First-principles data

| crystal | symmetry | case | theory | result |
|---|---|---|---|---|
| Zr4Te3 | #12 | - | r2SCAN | crystal density 6.60 g/cm³; energy relative to competing phases 26 meV/atom; cohesive energy (E_coh) 5.13 eV/atom; density of states at the Fermi level 0.67 per eV per atom |
| Ti2MoBi | #139 | - | r2SCAN | total magnetic moment per atom 0.00 Bohr magnetons per atom |
| NaAs4O6Br | #191 | (0001) facet | band alignment in G0W0 (on r2SCAN's bands) | ionization energy (G0W0) 7.57 eV; one-shot GW electron affinity at the most stable facet 2.22 eV |
| NiBe4Al | #160 | - | r2SCAN | formation energy per atom -0.24 eV/atom |